TiSnO4 [I41md] by DD-r2SCANH with spin-orbit coupling → energy by which the lowest direct gap exceeds the band gap with the DD-r2SCANH functional 0.00 eV